Simulation summary

- bare NiSi(010), in the setting Pnma, whose b is the shortest axis, surface Si atom (bonded to 4 Ni and Si, and to C of the adsorbate; 0.1 Å above the adsorbate-free surface's top heavy atom) beside adsorbed MgCp2 (with a ligand detached from its metal), coverage 0.89 per nm²: r²SCAN+rVV10 (remark: the thin slab distorts; the surface is metastable, as it has a lower form; partly dissociated, with a bond stretched by over 18%; at best metastable, as a reacted form is lower) shortest bond length Si-Ni 2.29 Å, longest bond length Si-Ni 2.43 Å, bond length Si-Si 2.52 Å, bond length Si-C (to the adsorbate) 2.00 Å